DFT results

Compound; Case; Theory; Remark; Thermochemical threshold at 0 K [eV]
gas-phase electron-impact dissociative ionization SiHCl2Br + e⁻ → Cl⁺ + SiHClBr + 2e⁻; -; CCSD(T)//ωB97X-D3(BJ); not checked against measurements; 17.57
gas-phase dissociative electron attachment e⁻ + AlH(vinyl) → Al(vinyl)⁻ + H; -; r²SCAN-D4//ωB97X-D3(BJ); not checked against measurements; 1.79
the gas-phase dissociative ionization e⁻ + TaHCl → TaH + Cl⁺ + 2 e⁻; -; ωB97M-V//ωB97X-D3(BJ); "not checked against measurements; includes a large, rough spin-orbit shift; a ground state's spin is unsure"; 17.70
the gas-phase ion-pair formation e⁻ + IrH2Cl → IrHCl⁺ + H⁻ + e⁻; -; r²SCAN-D4//ωB97X-D3(BJ); not checked against measurements; 11.42
gas-phase dissociative electron attachment e⁻ + Pd(acac) → Pd + acac⁻; acac: acetylacetonato; PBE0-D3(BJ)//ωB97X-D3(BJ); not checked against measurements; -0.06
gas-phase dipolar dissociation e⁻ + CH2FCHF2 → CHF2⁻ + CH2F⁺ + e⁻; parent molecule: 1,1,2-trifluoroethane; r²SCAN-D4//ωB97X-D3(BJ); not checked against measurements; 12.41
electron-impact ion-pair formation from gas-phase HfHF3 giving HfHF2⁺ and F⁻; -; ωB97M-V//ωB97X-D3(BJ); not checked against measurements; 11.45
I-atom loss on electron ionization of gaseous TaCl4I (products: TaCl4⁺ + I + 2 e⁻); -; B2GP-PLYP-D3(BJ)//ωB97X-D3(BJ); not checked against measurements; 9.43
the gas-phase dissociative electron attachment e⁻ + TeH(NEtMe) → TeH⁻ + NEtMe; -; PBE0-D3(BJ)//ωB97X-D3(BJ); not checked against measurements; -0.41
gas-phase dissociative ionization e⁻ + TaCl3(OtBu) → TaCl3⁺ + OtBu + 2 e⁻; -; r²SCAN-D4//ωB97X-D3(BJ); not checked against measurements; 12.12
electron-impact ion-pair formation from gas-phase FeF2(CO)3 giving FeF(CO)3⁺ and F⁻; -; B2GP-PLYP-D3(BJ)//ωB97X-D3(BJ); not checked against measurements; 8.15
gas-phase electron-impact dissociative ionization CuFCl + e⁻ → Cl⁺ + CuF + 2e⁻; -; B2GP-PLYP-D3(BJ)//ωB97X-D3(BJ); "not checked against measurements; the double hybrid and the other functionals disagree"; 15.25
gas-phase dissociative ionization e⁻ + GaMe2(OH) → GaMe2⁺ + OH + 2 e⁻; -; ωB97M-V//ωB97X-D3(BJ); not checked against measurements; 10.53
electron-impact ion-pair formation from gas-phase RuI(CO)4 giving Ru(CO)4⁺ and I⁻; -; B2GP-PLYP-D3(BJ)//ωB97X-D3(BJ); not checked against measurements; 6.71
gas-phase dissociative electron attachment e⁻ + Al(vinyl)Cl → Al(vinyl) + Cl⁻; -; ωB97M-V//ωB97X-D3(BJ); not checked against measurements; -0.13
gas-phase dissociative electron attachment e⁻ + Ga(EtCp) → Ga⁻ + EtCp; -; CCSD(T)//ωB97X-D3(BJ); "not checked against measurements; an atom's spin-orbit lowering may be too small"; 3.35